methyl-terminated amorphous SiO2 with residual OH (2.8 Si-CH3 and 1.4 OH per nm²), a model of SiOCH, reaction Hhfac → hfac* + H* (by O-H scission, opening one of the surface's Si-O bonds; Hhfac = hexafluoroacetylacetone (enol)), 1.45 nm² supercell
functional: r²SCAN+rVV10
remark: one patch of a glass that a learned potential made; the slab may have a lower form
H–O bond length of the newly formed bond in the product: 0.98 Å
O–Si bond length of the newly formed bond in the product: 1.69 Å

non-crystalline HfO2 with 6.7 OH nm⁻², on which O-H* + MoO2Cl2 → O-MoO2Cl* + HCl has taken place, reaction MoO2Cl* + H2 → MoHOCl(OH)*, 1.19 nm² supercell
functional: r²SCAN+rVV10
remark: one patch of a glass that a learned potential made
H–O bond length of the newly formed bond in the product: 0.96 Å
Mo–H bond length of the newly formed bond in the product: 1.72 Å

amorphous Al2O3 with 7.2 OH per nm², reaction OctSH → C8H17S* + H* (by S-H scission; OctSH = 1-octanethiol), 2.22 nm² cell
functional: r²SCAN+rVV10
remark: one patch of a glass that a learned potential made; the slab has a lower form
H–O bond length of the newly formed bond in the product: 1.01 Å
S–Al bond length of the newly formed bond in the product: 2.29 Å

disordered RuO2 layer on Ru(0001), with 3.8 OH per nm² (a model of ruthenium's native oxide), reaction H2 → H* + H*, 1.57 nm² cell
functional: r²SCAN+rVV10
remark: one patch of a glass that a learned potential made
H–O bond length of the newly formed bond in the product: 0.98 Å

amorphous Ta2O5 with 4.7 OH per nm², reaction C5H13O2Si* + H2O → C5H14O3Si + H* at a full inhibitor layer of trimethoxy(propyl)silane (bound by Si(nPr)(OMe)3 + H* → SiC5H13O2* + CH4O; 1.6 per nm²), 1.27 nm² cell
functional: r²SCAN+rVV10
remark: one patch of a glass that a learned potential made; other bonds change too; the slab has a lower form
length of the new H-O bond in the product (shorter of two): 0.96 Å
length of the new H-O bond in the product (longer of two): 0.96 Å